Formula, Space group, Functional, States at the Fermi level [per eV per atom]
GaSnSe3, Cmc2_1, r2SCAN+rVV10, 0.25